When an In atom (bonded to 6 O; 3.67 Å from the defect) at an O vacancy (charge +2; the missing O was bonded to 3 In; nearest metals In at 2.3 Å, In at 2.5 Å, In at 3.2 Å, In at 3.6 Å and In at 3.7 Å) in amorphous In-Zn oxide (In:Zn = 5:1) is calculated with LAK on r²SCAN geometries (remark: such values missed their lab check, which had only other elements; a learned potential made the glass; includes a lasting rearrangement of the glass), the ¹¹⁵In nuclear quadrupole coupling constant (C_Q) is -274 MHz.
We ran LAK on r²SCAN geometries on an In atom (bonded to 5 O at 2.06 to 2.27 Å) in amorphous In-Ga oxide (In:Ga = 2:1) (defect-free, quenched sample 5) (remark: such values missed their lab check, which had only other elements; a learned potential made the glass) and found that its ¹¹⁵In nuclear quadrupole coupling constant (C_Q) is 117 MHz.
We ran LAK on r²SCAN geometries on an In atom (bonded to 6 O at 2.12 to 2.26 Å) in a-In-Zn-O (cation ratio In:Zn = 2:1) (sample 3, generated by quenching, no defect introduced) (remark: such values missed their lab check, which had only other elements; a learned potential made the glass) and found that its ¹¹⁵In nuclear quadrupole coupling constant (C_Q) is -54 MHz.
We ran r2SCAN on an In atom (bonded to 6 O; 3.85 Å from the defect) at an O vacancy holding one H (charge -1; as H on metal; the missing O was bonded to 1 In, 1 Ga and 1 Zn; nearest metals In at 1.9 Å, Ga at 2.0 Å, Zn at 2.4 Å, In at 2.5 Å and Ga at 3.0 Å) in amorphous In-Ga-Zn oxide (In:Ga:Zn = 3:2:1) (remark: such values missed their lab check, which had only other elements; a learned potential made the glass; it may ionize in a larger cell; metals trap two of the electrons, and in HSE06 such forms are almost never as stable as charge +1; includes a lasting rearrangement of the glass) and found that its ¹¹⁵In nuclear quadrupole coupling constant (C_Q) is -216 MHz and its electric field gradient asymmetry parameter is 0.78.
When an In atom (bonded to 6 O at 2.12 to 2.26 Å) in amorphous In2O3 (defect-free, quenched sample 6) is calculated with r²SCAN with semicore states (remark: such values missed their lab check, which had only other elements; a learned potential made the glass), the ¹¹⁵In nuclear quadrupole coupling constant (C_Q) is 185 MHz.
We ran r2SCAN on an In atom (bonded to 7 O; to 6 O without the defect; 3.60 Å from the defect) at interstitial H (charge -1; as a hydroxyl; nearest metals In at 2.4 Å, Ga at 2.6 Å, In at 2.8 Å, Ga at 3.1 Å and Ga at 3.3 Å) in amorphous In-Ga oxide (In:Ga = 1:1) (remark: such values missed their lab check, which had only other elements; a learned potential made the glass; metals trap two of the electrons, and in HSE06 such forms are almost never as stable as charge +1) and found that its ¹¹⁵In nuclear quadrupole coupling constant (C_Q) is 197 MHz and its electric field gradient asymmetry parameter is 0.34.
We ran r²SCAN with semicore states on an In atom (bonded to 5 O at 2.08 to 2.17 Å) in amorphous In-Ga-Zn oxide (In:Ga:Zn = 2:3:1) (defect-free, quenched sample 7) (remark: such values missed their lab check, which had only other elements; a learned potential made the glass; the sign means little, as η is near 1) and found that its ¹¹⁵In nuclear quadrupole coupling constant (C_Q) is 172 MHz.
We ran LAK on r²SCAN geometries on an In atom (bonded to 6 O; 3.01 Å from the defect) at an O vacancy with one H 2.3 Å away (charge -1; as H on metal; the missing O was bonded to 4 In; the metals nearest to the vacant site are Ga at 1.6 Å, In at 2.2 Å, In at 2.3 Å, In at 2.6 Å and In at 3.7 Å) in a-In-Ga-O (cation ratio In:Ga = 3:1) (remark: such values missed their lab check, which had only other elements; a learned potential made the glass; it may ionize in a larger cell; metals trap two of the electrons, and in HSE06 such forms are almost never as stable as charge +1) and found that its ¹¹⁵In nuclear quadrupole coupling constant (C_Q) is 219 MHz.
When an In atom (bonded to 5 O at 2.08 to 2.23 Å) in In-Ga-Zn oxide (amorphous, 3:1:1 metal atomic ratio) (sample 7, generated by quenching, no defect introduced) is calculated with LAK on r²SCAN geometries (remark: such values missed their lab check, which had only other elements; a learned potential made the glass; the sign means little, as η is near 1), the ¹¹⁵In nuclear quadrupole coupling constant (C_Q) is 149 MHz.